First-principles data

reaction Rh(hfac)(CO)2* → Rh(CO)2* + hfac* on Rh(211) precovered with 5.6 Al per nm², 1.78 nm² cell, hfac: hexafluoroacetylacetonate by RPBE//rev-vdW-DF2 (remark: it binds differently on the clean surface; DFT didn't follow the whole path; the clean surface's value is doubtful) => change in transition-state energy from the clean surface, with both energies relative to the gas 0.18 eV